Calculated properties

single Ru adatom on suspended graphene with a six-atom vacancy formed by removing one hexagonal ring | RPBE on r²SCAN+rVV10 geometries (remark: the same calculation in r2SCAN+rVV10 missed its lab check) | binding energy (at its deepest site, against the free atom, positive if bound) 7.46 eV | energy relative to an adatom on the pristine sheet (at its deepest site) -6.54 eV
gas-phase reaction GeEtCl3 → GeHCl3 + C2H4 | transition-state theory on CCSD(T)//PBE0-D3(BJ) (remark: not checked against measurements) | log10 of the high-pressure rate constant in s⁻¹ (200 °C) -28.3 | log10 of the high-pressure rate constant in s⁻¹ (300 °C) -21.1 | log10 of the high-pressure rate constant in s⁻¹ (400 °C) -16.0
amorphous InGaZnO4 (cooled at 270 K/ps), Zn atom (bonded to 4 O at 1.95 to 2.02 Å), defect-free, quenched sample 3 | r²SCAN with semicore states (remark: such values missed their lab check; a learned potential made the glass) | quadrupole coupling C_Q of ⁶⁷Zn -22.0 MHz
the gas-phase reaction [Ga(NMe2)3]2 → 2 Ga(NMe2)3 | ωB97M(2)//PBE0-D3(BJ) (remark: not checked against measurements) | dissociation enthalpy at 298 K 164.5 kJ/mol
free-standing (011) slab of monoclinic (P21/c) Hf0.5Zr0.5O2 with 8 cation layers, Hf and Zr in alternate planes, 2×1 cell, bare | r²SCAN on r²SCAN+rVV10 geometries (remark: not checked against measurements) | surface energy (mean of both faces) 1.7 J/m² | energy relative to the bulk monoclinic (P21/c) phase 488.6 meV per cation | magnitude of the difference between its faces' vacuum levels 0.00 eV
gaseous MgBr, name: magnesium monobromide | PBE0-D3(BJ)//ωB97X-D3(BJ) (remark: not checked against measurements) | vertical ionization energy 7.77 eV | adiabatic ionization energy 7.71 eV | vertical electron affinity 1.44 eV | adiabatic electron affinity 1.58 eV | anion vertical detachment energy 1.70 eV
C11b Zr2Cu | RPBE + Boltzmann transport with electron-phonon scattering (remark: the same calculation in r2SCAN missed its lab check on Hall coefficients for a constant mean free path; the lattice has imaginary phonons at 295 K in one or more functionals) | ordinary weak-field Hall coefficient at 295 K (negative if electron-like) (field along a) 2.40 ×10⁻¹⁰ m³/C | ordinary weak-field Hall coefficient at 295 K (negative if electron-like) (field along c) -0.578 ×10⁻¹⁰ m³/C | ordinary weak-field Hall coefficient at 295 K (negative if electron-like) (averaged over directions) 1.41 ×10⁻¹⁰ m³/C | phonon-limited Hall mobility at 295 K (from the means over directions) 5.0 cm²/(V s)
dissociation of adsorbed CH2OH into adsorbed CHOH and an adsorbed H atom on Si-terminated MnP-type RhSi(011) (axes b < a < c) | harmonic transition-state theory on r²SCAN+rVV10//rev-vdW-DF2 (remark: the same calculation in rev-vdW-DF2 missed its lab check on barriers) | log10 of the forward rate constant in s⁻¹ (200 °C) 4.9 | log10 of the forward rate constant in s⁻¹ (300 °C) 6.3 | log10 of the forward rate constant in s⁻¹ (400 °C) 7.2 | log10 of the backward rate constant in s⁻¹ (300 °C, per site at unit coverages) 9.4